First-principles data

Calculations on the reaction Mo((CH3)3CN)(N(CH3)2)* → Mo((CH3)3CN)* + N(CH3)2* on Mo(110) with harmonic transition-state theory on optB88-vdW//rev-vdW-DF2 (remark: the same calculation in rev-vdW-DF2 missed its lab check on barriers; a bond is so stretched that an adsorbate may be little more than its pieces; a ligand is bound by another atom than usual) yield a log10 k_b (s⁻¹ per site, unit coverages) at 300 °C of 6.1.
With PBEsol on HSE06 geometries, we obtain for the Ti_{C} defect in cubic diamond (C) (charge -1, spin 1/2, about D2d symmetry, nucleus: C with 4 C at 1.49 to 1.56 Å, 2.57 Å from the atom with the most spin, mean of 8 alike) an isotropic ¹³C hyperfine coupling constant of 46.5 MHz, a dipolar ¹³C hyperfine coupling constant T (A∥ = a_iso + 2T) of 1.15 MHz and a N↑ − N↓ in the atom's Voronoi cell of 0.014 electrons.
With optB88-vdW//rev-vdW-DF2, we obtain for the reaction O2* → 2 O* on Ir(111) precovered with 9.7 O per nm² (1.03 nm² cell) (remark: the same calculation in rev-vdW-DF2 missed its lab check on clean surfaces' barriers; the barrier may be too high, as the path starts above the reactants' lowest state; the layer rearranges into a higher form than its reference, and a lower one may exist; the search may have missed a lower arrangement of the layer) a reverse activation energy relative to the separately adsorbed products of 1.46 eV and an E_TS(covered) − E_TS(clean), both relative to the gas phase of 1.39 eV.
Calculations on the gas-phase ligand exchange SiH3N(CH3)2 + AlH3 → SiH4 + AlH2(N(CH3)2) with CCSD(T)//ωB97X-D3(BJ) (remark: not checked against measurements) yield a H(products) − H(reactants) at 298 K of -57.3 kJ/mol.
Calculations on an N atom (bonded to 2 C and Ga; accepting an H bond from O; one of 2 alike) of intact adsorbed Ga(NMe2)3 on α-cristobalite SiO2(101) with 4.9 single silanols per nm² (coverage 0.61 per nm²) with r2SCAN ΔSCF on r2SCAN+rVV10 geometries (remark: not checked against measurements; at best metastable, as a reacted form is lower) yield a core-level N 1s binding-energy shift (relative to N bonded to 2 C and Ga in gaseous Ga(NMe2)3) of 0.51 eV, an initial-state part of the N 1s shift (relative to N bonded to 2 C and Ga in gaseous Ga(NMe2)3) of 1.05 eV and a final-state (screening) part of the N 1s shift (relative to N bonded to 2 C and Ga in gaseous Ga(NMe2)3) of -0.54 eV.
Calculations on B on P's site in zinc-blende GaP (space group F-43m) (charge -2, no free-carrier scattering) with r2SCAN + T-matrix and Boltzmann transport (remark: this method missed its lab check on dopants that give free carriers; the defect's scattering is probably a little low) yield a lattice thermal conductivity (LTC) with 1 × 10^17 defects/cm^3 at T = 300 K of 104 W/(m K), a lattice thermal conductivity κ_L (300 K, 1e18 defects/cm³) of 103 W/(m K), a κ_lat(300 K) at a defect concentration of 1×10¹⁹ cm⁻³ of 101 W/(m K), a lattice contribution to the thermal conductivity at 300 K with 1 × 10²⁰ defects per cm³ of 82.2 W/(m K) and a phonon heat conductivity for 1 × 10²¹ defects per cubic centimeter at 300 K of 43.6 W/(m K).
Calculations on Hf(NO3)4 adsorbed on a full inhibitor layer of acetic acid (bound by AcOH → C2H3O2* + ½ H2; 6.7 per nm²), less one molecule per cell, on bare Cu(111) surface (1.48 nm² cell) with transition-state theory on optB88-vdW//r2SCAN+rVV10 (remark: not checked against measurements; with estimated vibrations) yield an Arrhenius E_des for intact molecular desorption at 250 °C of 0.84 eV, a lg(k_des/s⁻¹), molecular desorption, T = 150 °C of 7.6, a lg(k_des/s⁻¹), molecular desorption, T = 250 °C of 9.6 and a lg(k_des/s⁻¹), molecular desorption, T = 350 °C of 10.9.
Calculations on an O atom (bonded to 1 In and 3 Zn; 3.86 Å from the defect) at interstitial H (charge +1; as a hydroxyl; nearest metals Zn at 2.4 Å, In at 2.5 Å, In at 2.7 Å, Ga at 3.0 Å and In at 3.0 Å) in a-In–Ga–Zn–O with cation ratio In:Ga:Zn = 3:1:2 with r2SCAN (remark: such values missed their lab check; a learned potential made the glass; the sign means little, as η is near 1) yield a ¹⁷O quadrupole coupling C_Q (eQV_zz/h) of 2.56 MHz and an EFG asymmetry parameter η of 0.97.